LDA gives (111)-oriented silicon with 66.7% H and 33.3% Cl surface coverage at +2.5% strain a grafting energy of -0.240 eV per site, an ionisation potential of 5.18 eV and an electron affinity of 4.87 eV.
DFT (PBEsol) gives CN/F/I-functionalized Si(111) (1/3 coverage each, ε = −1%) a grafting energy of -0.508 eV per site.
DFT (PBEsol) predicts that (111)-oriented diamond with surface coverages of ⅓ OH and ⅔ N under an applied strain of +1.5% has a grafting energy of 0.984 eV per site.
DFT (PBEsol) predicts that (2/3 NC + 1/3 As)/3C-SiC(111) (C face, ε = −3%) has a grafting energy of 0.816 eV per site.
DFT (PBEsol) gives Ge(111) with an overlayer of H a grafting energy of 0.000 eV per site.
DFT (PBEsol) gives −2%-strained Si-polar 3C-SiC(111) with adsorbed bromine a grafting energy of 0.390 eV per site.
LDA gives (2/3 CN + 1/3 As)/3C-SiC(111) (C face, ε = +2.5%) a grafting energy of -0.00665 eV per site, an ionisation potential of 9.94 eV and an electron affinity of 8.78 eV.
DFT (PBEsol) predicts that −3% strained Si(111) with a mixed 2:1 CH3/I termination has a grafting energy of 0.00835 eV per site.